## monoclinic zirconium(IV) oxide in P21/c, no. 14, substitutional palladium impurity at the zirconium site (Pd_{Zr}), overall spin moment 0 μB when the defect charge is -2, 1 μB when it is -3
r2SCAN results
remark: the host also self-traps holes; such energies were too low in their lab check
vertical photoluminescence energy for hole capture at charge -3: 2.37 eV

## beta-Ga2O3 in C2/m, Ca on Ga's site next to a vacancy of Ga, on the Ga site with 4 O neighbours at a mean 1.84 Å and the Ga site with 6 O neighbours at a mean 2.00 Å, net spin 2 μB at charge 0 and 1 μB at charge -1
HSE06 results
remark: the same atoms are lower as another defect; such energies were too low in their lab check
vertical transition energy for radiative electron capture, initial charge state 0: 1.20 eV
E_opt (vertical), electron photoionization to the conduction band from charge -1: 3.64 eV

## wurtzite gallium mononitride, substitutional boron impurity at the gallium site next to a substitutional beryllium impurity at the gallium site (B_{Ga}–Be_{Ga}), overall spin moment 1 μB when the defect charge is 0, 0 μB when it is -1
r2SCAN results
remark: the pair isn't bound at some charges; such energies were too low in their lab check
vertical transition energy for radiative electron capture, initial charge state 0: 1.00 eV
optical ionization energy (vertical) for hole detrapping from charge 0: 1.37 eV

## m-hafnium(IV) oxide, substitutional silicon impurity at the hafnium site next to a substitutional silicon impurity at the hafnium site (Si_{Hf}–Si_{Hf}), overall spin moment 1 μB when the defect charge is +1, 0 μB when it is 0
HSE06 results
remark: such energies were too low in their lab check
vertical transition energy for radiative electron capture, initial charge state +1: 3.00 eV

## 4H-carborundum, substitutional magnesium impurity at the silicon site next to a fluorine interstitial (Mg_{Si}–F_{i}), k configuration on the Si sublattice, M(q = 0) = 1 μ_B, M(q = -1) = 0 μ_B
r2SCAN results
remark: such energies were too low in their lab check
vertical transition energy for radiative electron capture, initial charge state 0: 1.37 eV
E_opt (vertical), electron photoionization to the conduction band from charge -1: 2.11 eV
vertical photoluminescence energy for hole capture at charge -1: 0.50 eV
optical ionization energy (vertical) for hole detrapping from charge 0: 1.24 eV

## wurtzite aluminium nitride, substitutional manganese impurity at the aluminum site (Mn_{Al}), overall spin moment 3 μB when the defect charge is +1, 4 μB when it is 0
DD-r²SCAN results
remark: such values missed their lab check
vertical transition energy for radiative electron capture, initial charge state +1: 4.17 eV
E_opt (vertical), electron photoionization to the conduction band from charge 0: 5.76 eV
vertical photoluminescence energy for hole capture at charge 0: 0.88 eV
optical ionization energy (vertical) for hole detrapping from charge +1: 2.47 eV

## zinc-blende Si0.5Ge0.5, missing silicon atom next to a hydrogen interstitial (v_{Si}–H_{i}), alloy with ordered site occupancy, spin-only moment 2 μ_B at charge state -1, 1 μ_B at charge state -2
DD-r²SCAN results
remark: the spin is unsure; such values missed their lab check
vertical transition energy for radiative electron capture, initial charge state -1: 0.09 eV
E_opt (vertical), electron photoionization to the conduction band from charge -2: 0.39 eV
vertical photoluminescence energy for hole capture at charge -2: 0.70 eV
optical ionization energy (vertical) for hole detrapping from charge -1: 1.01 eV

## bixbyite diindium trioxide, substitutional molybdenum impurity at the indium site next to a hydrogen interstitial (Mo_{In}–H_{i}), 6-fold O-coordinated In site, mean distance 2.19 Å, total magnetic moment 1 μB for q = +3 and 2 μB for q = +2
r2SCAN results
remark: the pair isn't bound at some charges; the host also self-traps holes; such energies were too low in their lab check
vertical photoluminescence energy for hole capture at charge +2: 0.50 eV

## tetragonal germanium(IV) oxide, substitutional zinc impurity at the germanium site (Zn_{Ge}), total magnetic moment 2 μB for q = 0 and 1 μB for q = -1, metastable configuration at q = 0
HISS results
remark: a lower electronic state was found; such values missed their lab check
vertical transition energy for radiative electron capture, initial charge state 0: 1.95 eV
optical ionization energy (vertical) for hole detrapping from charge 0: 3.09 eV

## cubic carbon (C) in Fd-3m, no. 227, boron interstitial (B_{i}), total magnetic moment 0 μB for q = +1 and 1 μB for q = 0, metastable configuration at q = +1
HSE06 results
remark: such energies were too low in their lab check
vertical transition energy for radiative electron capture, initial charge state +1: 4.00 eV
E_opt (vertical), electron photoionization to the conduction band from charge 0: 4.30 eV
vertical photoluminescence energy for hole capture at charge 0: 0.99 eV
optical ionization energy (vertical) for hole detrapping from charge +1: 1.29 eV

## alpha-aluminum(III) oxide, substitutional technetium impurity at the aluminum site (Tc_{Al}), overall spin moment 2 μB when the defect charge is 0, 1 μB when it is -1
DD-r²SCAN results
remark: such values missed their lab check
vertical transition energy for radiative electron capture, initial charge state 0: 2.46 eV
E_opt (vertical), electron photoionization to the conduction band from charge -1: 4.73 eV
vertical photoluminescence energy for hole capture at charge -1: 5.42 eV
optical ionization energy (vertical) for hole detrapping from charge 0: 7.69 eV

## zincite (zinc monoxide), substitutional indium impurity at the zinc site next to a missing zinc atom (In_{Zn}–v_{Zn}), overall spin moment 2 μB when the defect charge is +1, 1 μB when it is 0
r2SCAN results
remark: one charge would lose its carrier to a band; depends on the cell's size; such energies were too low in their lab check
vertical transition energy for radiative electron capture, initial charge state +1: 1.16 eV
optical ionization energy (vertical) for hole detrapping from charge +1: 0.10 eV